Calculated properties

Q: What does PBEsol give for ZnTa2O6 (P42/mnm)?
A: The E_f is -2.60 eV/atom.